## TiCr2Co9 (R3m)
r2SCAN results
log moment slope with log volume: 1.84
hydrostatic bulk modulus: 169 GPa

## Ca2CoTiO6 (P21/c)
r2SCAN+U results
log moment slope with log volume: 1.86
hydrostatic bulk modulus: 191 GPa

## Fe3NiP4 (Pm)
r2SCAN results
log moment slope with log volume: 3.72
hydrostatic bulk modulus: 161 GPa

## GdAu2Si2 (I4/mmm)
r2SCAN results
log moment slope with log volume: 0.00
hydrostatic bulk modulus: 122 GPa

## MnPd6Te (P4/mmm)
r2SCAN results
log moment slope with log volume: 0.30
hydrostatic bulk modulus: 154 GPa

## CoPt3Ge4 (Pm)
r2SCAN results
log moment slope with log volume: 4.13
hydrostatic bulk modulus: 151 GPa

## Sc4Fe3Ga16 (P4/mmm)
r2SCAN results
log moment slope with log volume: 1.54
hydrostatic bulk modulus: 93.8 GPa

## EuNi12B6 (R-3m)
r2SCAN results
log moment slope with log volume: 0.01
hydrostatic bulk modulus: 194 GPa

## VCo4Al5 (P4/mmm)
r2SCAN results
log moment slope with log volume: 3.71
hydrostatic bulk modulus: 154 GPa

## ZnMnTe2 (R3m)
r2SCAN+rVV10 results
log moment slope with log volume: 0.18
hydrostatic bulk modulus: 46.6 GPa

## La3MgFe8 (R3m)
r2SCAN results
log moment slope with log volume: 0.73
hydrostatic bulk modulus: 82.2 GPa

## BaRhOF4 (Pbcm)
r2SCAN results
log moment slope with log volume: 0.03
hydrostatic bulk modulus: 50.8 GPa